Calculated properties

HfZr3Sb2P2 (space group P3m1); HSEsol; density of electronic states g(E) within roughly 0.2 eV on either side of the Fermi level: 0.191 states/eV per atom